LaTiBi<sub>3</sub> (Pbcm, #57) was studied in r2SCAN+rVV10, where its partial DOS of La 5d states at E<sub>F</sub> per eV and La atom equals 0.31, its partial DOS of La 4f states at E<sub>F</sub> per eV and La atom equals 0.074, its partial DOS of Ti 3d states at E<sub>F</sub> per eV and Ti atom equals 0.95, its partial DOS of Bi 6s states at E<sub>F</sub> per eV and Bi atom equals 0.019 and its partial DOS of Bi 6p states at E<sub>F</sub> per eV and Bi atom equals 0.25. WFeB (P-62m, #189) was studied in r²SCAN, where its partial DOS of W 5d states at E<sub>F</sub> per eV and W atom equals 0.41, its partial DOS of Fe 3d states at E<sub>F</sub> per eV and Fe atom equals 0.54 and its partial DOS of B 2p states at E<sub>F</sub> per eV and B atom equals 0.086. Y<sub>4</sub>Rh<sub>3</sub>Au (P4/mmm, #123) was studied in r²SCAN, where its partial DOS of Y 4d states at E<sub>F</sub> per eV and Y atom equals 0.45, its partial DOS of Rh 4d states at E<sub>F</sub> per eV and Rh atom equals 0.40 and its partial DOS of Au 5d states at E<sub>F</sub> per eV and Au atom equals 0.093. Ba<sub>2</sub>Pt<sub>4</sub>Ga<sub>3</sub>Al (P-4m2, #115) was studied in r²SCAN, where its partial DOS of Ba 5d states at E<sub>F</sub> per eV and Ba atom equals 0.44, its partial DOS of Pt 5d states at E<sub>F</sub> per eV and Pt atom equals 0.32, its partial DOS of Ga 4s states at E<sub>F</sub> per eV and Ga atom equals 0.086, its partial DOS of Ga 4p states at E<sub>F</sub> per eV and Ga atom equals 0.43 and its partial DOS of Al 3p states at E<sub>F</sub> per eV and Al atom equals 0.57.